First-principles data

Crystal  Case  Functional  Remark  Result
4H-SiC(0001), with one H on each top Si atom  reaction Si-H* + AlMe3 → Si-AlMe2* + CH4 (ligand exchange on a hydrogen-ended surface), lateral cell size 0.98 nm²  HSE06-D3(BJ)//r2SCAN+rVV10 with a CCSD(T) cluster correction  not checked against measurements; on the hexagonally stacked one of this polytype's two terraces  activation barrier (from the adsorbed state) 1.86 eV; transition-state energy (relative to the separated reactants) 1.38 eV; reverse barrier (from the adsorbed products) 1.94 eV; overall barrier (largest rise from any state to a later one, desorption included) 1.86 eV
the product complex of the gas-phase ligand exchange WOF4 + SiCl(CH3)3 → WOClF3 + SiF(CH3)3  singlet  PBE0-D3(BJ)//ωB97X-D3(BJ)  not checked against measurements  enthalpy at 298 K relative to the separated reactants -65.3 kJ/mol